First-principles data

## Si₂N₂O, knocked-on silicon atom, sinoite structure, axes c < b < a, bonded to 3 N and 1 O, 200-atom cell at 0 K, kicked about 3° off the line of one of its bonds, away from that neighbour, 68° from pointing at a bonded neighbour, 81° from the c axis, on a line that passes 1.6 Å from the N atom 0.7 Å ahead
r2SCAN molecular dynamics results
remark: this method missed its lab check in oxides; from the kinematics of one head-on collision with a free atom
minimum incident H ion energy to transfer the threshold displacement energy (any surviving defect): 306 eV
minimum incident He ion energy to transfer the threshold displacement energy (any surviving defect): 93.9 eV
minimum incident B ion energy to transfer the threshold displacement energy (any surviving defect): 51.1 eV
minimum incident F ion energy to transfer the threshold displacement energy (any surviving defect): 42.6 eV
minimum incident Ar ion energy to transfer the threshold displacement energy (any surviving defect): 42.3 eV
minimum incident As ion energy to transfer the threshold displacement energy (any surviving defect): 51.7 eV

## cubic GaP (F4̄3m, #216), knocked-on gallium atom, bonded to 4 P, 144-atom cell at 0 K, kicked about 3° off [111], 3° from pointing at a bonded neighbour, on a line that passes 0.1 Å from the P atom 2.4 Å ahead
r2SCAN molecular dynamics results
remark: not checked against measurements; from the kinematics of one head-on collision with a free atom
minimum incident H ion energy to transfer the threshold displacement energy (any surviving defect): 244 eV
minimum incident He ion energy to transfer the threshold displacement energy (any surviving defect): 66.7 eV
minimum incident B ion energy to transfer the threshold displacement energy (any surviving defect): 29.5 eV
minimum incident F ion energy to transfer the threshold displacement energy (any surviving defect): 20.4 eV
minimum incident Ar ion energy to transfer the threshold displacement energy (any surviving defect): 14.8 eV
minimum incident As ion energy to transfer the threshold displacement energy (any surviving defect): 13.7 eV

## Sb₂Te₃, knocked-on antimony atom, tetradymite structure, bonded to 6 Te, 140-atom cell at 0 K, at r2SCAN+rVV10's lattice, kicked along [-1 0.13 0.87 0.07], 18° from pointing at a bonded neighbour, on a line that passes 0.9 Å from the Te atom 2.8 Å ahead
r2SCAN molecular dynamics results
remark: not checked against measurements; from the kinematics of one head-on collision with a free atom
minimum incident H ion energy to transfer the threshold displacement energy (any surviving defect): 955 eV
minimum incident He ion energy to transfer the threshold displacement energy (any surviving defect): 252 eV
minimum incident B ion energy to transfer the threshold displacement energy (any surviving defect): 104 eV
minimum incident F ion energy to transfer the threshold displacement energy (any surviving defect): 66.6 eV
minimum incident Ar ion energy to transfer the threshold displacement energy (any surviving defect): 41.8 eV
minimum incident As ion energy to transfer the threshold displacement energy (any surviving defect): 33.0 eV